According to r²SCAN+rVV10, a 4-atom Ti cluster on bare ZrN(100) (lowest heaped or upright form) (remark: its magnetic state differs between methods) has a shortest Ti-Ti distance in the cluster of 2.48 Å, a closest contact with a surface N atom of 1.98 Å, a Q_Bader of the cluster of 0.17 e, a ms of the cluster (Hirshfeld, net) of 4.7 μ_B and an adhesion energy of the cluster to the support, without cluster relaxation energy (positive = attractive) of 7.64 eV.
According to DFT-PBEsol, a 5-atom Ti cluster on bare θ-TaN(0001), ending in Ta (lowest heaped or upright form) has a shortest Ti-Ti distance in the cluster of 2.38 Å, a closest contact with a surface Ta atom of 2.50 Å, a Q_Bader of the cluster of 1.48 e, a ms of the cluster (Hirshfeld, net) of 0.0 μ_B and an adhesion energy of the cluster to the support, without cluster relaxation energy (positive = attractive) of 14.86 eV.
At the r²SCAN+rVV10 level, a 2-atom titanium nucleus on the surface of monolayer MoS2 (lowest-energy structure lying parallel to the surface) shows a shortest Ti-Ti distance in the cluster of 2.94 Å, a closest contact with a surface S atom of 2.26 Å, a Q_Bader of the cluster of 2.11 e, a ms of the cluster (Hirshfeld, net) of 1.0 μ_B and an adhesion energy of the cluster to the support, without cluster relaxation energy (positive = attractive) of 4.57 eV.
At the r²SCAN+rVV10 level, Ti_2 on Ru(0001)-(2×2)-O (0.25 ML, hcp sites) (putative ground state, reactive adsorption included) (remark: it reacts with the surface, and a lower structure may well be missing; the slab's magnetism may be an artefact) shows a shortest Ti-Ti distance in the cluster of 2.97 Å, a closest contact with a surface O atom of 1.75 Å, a Q_Bader of the cluster of 3.69 e, a ms of the cluster (Hirshfeld, net) of 0.0 μ_B and an adhesion energy of the cluster to the support, without cluster relaxation energy (positive = attractive) of 13.49 eV.
At the r²SCAN+rVV10 level, Ti_6 cluster on graphene (lowest-energy structure lying parallel to the surface) shows a shortest Ti-Ti distance in the cluster of 2.59 Å, a closest contact with a surface C atom of 2.18 Å, a Q_Bader of the cluster of 3.55 e, a ms of the cluster (Hirshfeld, net) of 0.2 μ_B and an adhesion energy of the cluster to the support, without cluster relaxation energy (positive = attractive) of 6.98 eV.
According to DFT-PBEsol, a 4-atom Ti cluster on bare TiN(111), ending in Ti (lowest-energy structure lying parallel to the surface) (remark: includes a change of the slab's own moment; the slab's magnetism may be an artefact) has a shortest Ti-Ti distance in the cluster of 2.70 Å, a closest contact with a surface Ti atom of 2.63 Å, a ms of the cluster (Hirshfeld, net) of 1.0 μ_B and an adhesion energy of the cluster to the support, without cluster relaxation energy (positive = attractive) of 13.29 eV.
According to r²SCAN+rVV10, Ti 6-mer on clean Si(100) reconstructed p(2×2) with buckled dimers (lowest-energy structure lying parallel to the surface) (remark: an atom lies within the surface; the program warned about an electronic state; the flat form isn't level) has a shortest Ti-Ti distance in the cluster of 2.58 Å, a closest contact with a surface Si atom of 2.45 Å, a Q_Bader of the cluster of 5.61 e, a ms of the cluster (Hirshfeld, net) of 1.6 μ_B and an adhesion energy of the cluster to the support, without cluster relaxation energy (positive = attractive) of 21.35 eV.
According to r²SCAN+rVV10, Ti_6 adsorbed on F-covered α-cristobalite SiO2(101) (4.9 F/nm²) (lowest-energy structure lying parallel to the surface) (remark: may include a change of the surface itself; an atom lies within the surface; the flat form isn't level) has a shortest Ti-Ti distance in the cluster of 2.42 Å, a closest contact with a surface O atom of 2.02 Å, a Q_Bader of the cluster of 3.14 e, a ms of the cluster (Hirshfeld, net) of 5.7 μ_B and an adhesion energy of the cluster to the support, without cluster relaxation energy (positive = attractive) of 5.29 eV.
At the r²SCAN+rVV10 level, a 3-atom Ti cluster on hydroxylated α-Al2O3(0001), with 15.3 bridging OH per nm² (lowest form found, including any reaction with the surface) (remark: it reacts with the surface, and a lower structure may well be missing) shows a shortest Ti-Ti distance in the cluster of 2.41 Å, a closest contact with a surface H atom of 1.92 Å, a Q_Bader of the cluster of 4.13 e, a ms of the cluster (Hirshfeld, net) of 3.4 μ_B and an adhesion energy of the cluster to the support, without cluster relaxation energy (positive = attractive) of 10.81 eV.
At the r²SCAN+rVV10 level, a cluster of 3 Ti atoms on the bare TiC(100) surface (lowest-energy structure lying parallel to the surface) shows a shortest Ti-Ti distance in the cluster of 2.65 Å, a closest contact with a surface C atom of 2.03 Å, a Q_Bader of the cluster of 2.54 e, a ms of the cluster (Hirshfeld, net) of 0.0 μ_B and an adhesion energy of the cluster to the support, without cluster relaxation energy (positive = attractive) of 8.94 eV.
At the r²SCAN+rVV10 level, a 2-atom Ti cluster on monolayer WSe2 (lowest heaped or upright form) shows a shortest Ti-Ti distance in the cluster of 2.46 Å, a closest contact with a surface Se atom of 2.55 Å, a Q_Bader of the cluster of 0.71 e, a ms of the cluster (Hirshfeld, net) of 4.9 μ_B and an adhesion energy of the cluster to the support, without cluster relaxation energy (positive = attractive) of 1.76 eV.